Simulation summary

1. ScGaF6 (Fm-3m): DFT-PBEsol bulk elastic modulus 107 GPa
2. CaFeCoSi2 (I-4m2): DFT (r2SCAN) atomic volume 15.0 Å^3/atom
3. LiBaAlSb2 (I-4m2): ωB97X theoretical band-gap energy 4.56 eV
4. HfPtCu2 (P4/mmm): SevenNet-0 (machine-learned potential) Voigt–Reuss–Hill shear modulus 43.36 GPa, E_Hill 118.8 GPa, elastic stiffness c11 260.2 GPa, elastic stiffness c12 186.6 GPa, elastic stiffness c13 111.2 GPa, elastic stiffness c33 146.7 GPa
5. VPtAl (F-43m): optB88-vdW atomic volume 17.0 Å^3/atom
6. Ga3BiSeTe5 (Cm): hybrid DFT (HSE06) theoretical direct gap E_g,dir 0.673 eV
7. YAuAg (Cmcm): hybrid DFT (HSE06) heat of formation -0.64 eV atom⁻¹
8. NbAl (P4/nmm): OFR2 electronic DOS in a window of about ±0.2 eV centered on the Fermi energy 0.752 states/eV per atom, avg. Fermi velocity v_F 3.833 10⁵ m/s
9. YGe3 (Pm-3m): PET-OMAD-S (machine-learned potential) heat of formation -0.48 eV atom⁻¹
10. Cs3OI (Pm-3m): N12 electron band mass 0.32 mₑ
11. WPd2Ag (P4/mmm), +0.75% biaxial strain in the (001) plane: TPSS theoretical band-gap energy 0.00 eV
12. ordered Cs0.5Rb0.5NaS (P4mm): r2SCAN+D3(BJ) atomic volume 28.4 Å^3/atom
13. ordered In0.5Ga0.5As (P3m1): DFT (r2SCAN) (remark: doubtful: the gap is so narrow that the bands may be crossed or inverted) theoretical direct gap E_g,dir 0.064 eV; vs expt.: In0.5Ga0.5As (alloy, F-43m): band gap 0.75 eV
14. ordered Cd0.5Zn0.5S (R3m), uniaxial strain ε = -1.6% along [0001]: r2SCAN0 theoretical direct gap E_g,dir 3.459 eV
15. Ag2ZnPbS4 (I-4): hybrid DFT (HSE06) atomic volume 23.9 Å^3/atom
16. Ga4BP5 (I-4): DFT-PBEsol electron band mass 0.31 mₑ